DFT results

When C22H24S2 in P-1 (at 3 GPa) is calculated with rVV10 (remark: doubtful: the cell isn't fully relaxed), the hole mass (harmonic mean over directions) is 1.706 m_e.
We ran GGA-PBEsol on Pd8Mn in I4/mmm (spins alternating (101) planes) and found that its density of states within about 0.4 eV of the Fermi level is 1.277 states/eV per atom and its largest spin moment on one atom is 3.868 μB.
When Y₂WMoGe₂C in Cm, No. 8 is calculated with SevenNet-0 (machine-learned potential), the volume is 18.7 Å³ per atom.
We ran optB88-vdW on Ru₂CoPt₄Cu in P4/mmm, No. 123 and found that its theoretical band gap is 0.00 eV.
When KCeRu₂O₆ in P4/mmm, No. 123 is calculated with SevenNet-l3i5 (machine-learned potential), the bulk modulus is 194 GPa.
When Rb₂Ag₂ZrSe₄ in C222, No. 21 (at 2 GPa) is calculated with HSEsol, the theoretical smallest direct gap is 2.816 eV and the median energy of the optical transitions is 6.055 eV.
When AgH₂OCl in Pmma, No. 51 (+2% biaxial strain in the (001) plane) is calculated with r2SCAN meta-GGA (remark: doubtful), the hole mass (harmonic mean over directions) is 1.053 m_e.
When HfSnPtSe₆ in P3m1, No. 156 (on the lattice of TiSnPtSe6) is calculated with r2SCAN+D3(BJ), the theoretical smallest direct gap is 1.261 eV.
We ran DFT-LDA on Li₇Ni₂ in P3̄1m, No. 162 and found that its bulk modulus is 39 GPa.
We ran revTPSS on TiNbSi2As2 in P4mm and found that its density of states within about 0.2 eV of the Fermi level is 0.310 states/eV per atom.
We ran SevenNet-0 (machine-learned potential) on Cu₂CdHfSe₄ in Ama2, No. 40 and found that its bulk modulus is 39 GPa.
We ran HSE03 on Mg₂Pt₄B in Cmmm, No. 65 (-3% biaxial strain in the (001) plane) (remark: doubtful: differences from other cells or methods may come from unequal k-meshes, smearings or other settings) and found that its density of states within about 0.2 eV of the Fermi level is 0.229 states/eV per atom.
When Ir₅GaAl₄ in P4/mmm, No. 123 (+1.5% shear strain between [110] and [001]) is calculated with HSE06 hybrid DFT, the theoretical band gap is 0.00 eV.
When Mn₂PtPdNi₂ in P4/mmm, No. 123 (at 4 GPa) is calculated with MGGAC, the density of states within about 0.2 eV of the Fermi level is 0.491 states/eV per atom, the spin polarisation near the Fermi level is -39.00 % and the largest spin moment on one atom is 3.891 μB.
We ran PBEsol+DMFT on TaTcIrAl in P4₂/mmc, No. 131 and found that its largest lasting moment of a d shell in the paramagnet is 0.049 μB, its largest instantaneous moment of a d shell is 1.579 μB and its mass enhancement of the quasiparticles is 1.040.
We ran HSE03 on AuSi₄ in Ccce, No. 68 (remark: doubtful: the k-mesh, or the interpolation on it, may be too coarse) and found that its density of states within about 0.2 eV of the Fermi level is 0.333 states/eV per atom.